When TiTaFe$_{2}$ (P4/mmm, tetragonal) is calculated with r2SCAN, the bare intraband plasma frequency ħω_p is 4.84 eV, the energy of the lowest plasmon mode is 16.85 eV, the solar absorptance of an opaque sample is 44 %, the daylight transmittance of a 10 nm film is 19 %, the width of the hyperbolic frequency range is 0.00 eV and the mean imaginary dielectric constant ε₂ due to interband transitions at wavelengths of 800 to 2500 nm is 21.